Calculated properties

When TiRhPtAu (I-4m2) is calculated with PET-MAD-S 1.6 (machine-learned potential), the Voigt–Reuss–Hill shear modulus is 77.96 GPa, the polycrystalline Young's modulus (Hill) is 206.4 GPa, the c11 is 248.5 GPa, the c12 is 173.9 GPa, the c13 is 155.0 GPa and the c33 is 295.8 GPa. When Sc3Mn2IrSnGe2 (Amm2) is calculated with PET-OMat-S (machine-learned potential), the Voigt–Reuss–Hill shear modulus is 48.36 GPa, the polycrystalline Young's modulus (Hill) is 123.3 GPa, the ω_max(Γ) of the simulation cell is 256.0 cm⁻¹, the excess enthalpy over a mechanical mixture of Amm2 Sc3Mn2IrGe3 and Amm2 Sc3Mn2IrSn3 is 25.95 meV/atom, the Poisson's ratio from the Hill-averaged bulk and shear moduli is 0.275 and the aggregate compressional wave velocity VP is 4.626 km/s. We ran MACE-MPA-0 (machine-learned potential) on Ir2CoAl (P3m1) and found that its Voigt–Reuss–Hill shear modulus is 98.22 GPa, its polycrystalline Young's modulus (Hill) is 256.3 GPa, its c11 is 371.7 GPa, its c12 is 163.3 GPa, its c13 is 138.8 GPa and its c33 is 345.5 GPa. We ran PET-MAD-S 1.6 (machine-learned potential) on La3Rh2AgIn3 (P-62m) and found that its Voigt–Reuss–Hill shear modulus is 30.36 GPa, its polycrystalline Young's modulus (Hill) is 80.27 GPa, its c11 is 103.7 GPa, its c12 is 52.77 GPa, its c13 is 62.70 GPa and its c33 is 116.5 GPa.